Q: What does r2SCAN+rVV10 give for C14H8CuN6O2 (P-1)?
A: The magnetic moment at the Cu site is 0.55 μB and the magnetic moment at the O site is 0.04 μB.